Computed values

## NH₃ on 4H-polytype SiC(0001) whose top Si atoms each carry one OH, molecular adsorption, coverage 1.02 nm⁻²
HSE06-D3//r²SCAN+rVV10 results
remark: not checked against measurements; an idealized termination
E_ads (negative for stable adsorption): -0.45 eV

## amorphous Al₂O₃ surface bearing 7.2 OH groups per nm², inhibitor layer of iodoethane (bound by EtI + H* → C2H5* + HI), cell footprint 1.11 nm²
r²SCAN+rVV10 results
remark: this method missed its lab check on layers' densities and losses; one patch of a glass that a learned potential made; the full layer is unfavourable at 200 °C and 100 Pa; the slab has a lower form
saturation density of molecules, until sites are exhausted or further molecules bind over 0.6 eV more weakly than the first: 4.5 molecules per nm²

## gas-phase reaction ZrI2 → ZrI + I
CCSD(T)//PBE0-D3(BJ) results
remark: not checked against measurements; a ground state's spin is unsure; spin-orbit coupling is treated only roughly
DH_298 (bond dissociation enthalpy): 388.1 kJ/mol

## monoclinic GaInO₄Zn (space group P2/m), P_O center, row-ordered Ga/Zn, charge state +1, at the O site coordinated by 2 Ga (1.90 Å) and 2 Zn (1.99–2.34 Å)
r2SCAN results
avg. Bader charge (3 O sites, 3.2 Å from defect center): -1.29 e
avg. Bader charge (2 O sites, 3.3 Å from defect center): -1.30 e
QTAIM charge of a single O atom 3.4 Å away from the defect centre: -1.30 e
QTAIM charge of a single O atom 3.5 Å away from the defect centre: -1.30 e
avg. Bader charge (2 In sites, 3.9 Å from defect center): 1.93 e
QTAIM charge of a single Ga atom 4.3 Å away from the defect centre: 1.89 e

## aqueous cleavage of the Si-N bond of Si(NH2)2(OH)-NHSiH3 (a cluster model of silicon nitride) by H2O2 (keeping its O-O bond), 3 additional explicit H₂O, etchant at 1 mol L⁻¹, alternative pathway (associative) rather than the lowest found
ωB97M-V/SMD//B3LYP-D4 results
remark: this method missed its lab check; ωB97M-V's Si-N barriers are far below those from measured etch rates
maximum Gibbs energy rise from the reactants or any minimum to a later transition state at 25 °C: 70.5 kJ/mol

## amorphous SiO₂ slab bearing 4.1 OH per square nanometer of surface, band of the antisymmetric deformation of CH3 bonded to N (mixed with the antisymmetric deformation of CH3 bonded to C; 5 modes per cell) at the reacting site before the step O-H* + O-Hf(NEtMe)3* → (O)2Hf(NEtMe)2* + HNEtMe (earlier: Hf(NEtMe)4 binds at O-H and loses NEtMe as HNEtMe), cell covering 1.5 square nanometres
PBEsol results
remark: not checked against measurements; one small patch, and a learned potential made the glass
infrared intensity per cell for polarization perpendicular to the surface: 8.1 km/mol

## scission of surface-bound CHCC into surface-bound CH and C2 on the Al termination of θ-CuAl₂(001)
rev-vdW-DF2 results
remark: not checked against measurements; the surface itself rearranges
reaction energy at infinite separation of the adsorbed species: -0.11 eV

## initially unpassivated copper (111) surface with sulfur adsorbed to an areal density of 9.1 atoms/nm², reaction 1/2 S2(g) → S(surface), simulation cell with a 0.66 nm² cross-section parallel to the surface
rev-vdW-DF2//r²SCAN+rVV10 results
remark: r2SCAN+rVV10 missed its lab check; a rebuilt layer, which a real surface needn't reach
ΔEr averaged over coverage from 0 to this value: -1.65 eV
mean energy change of the reaction on going from 6.1 nm⁻² to this coverage: -1.12 eV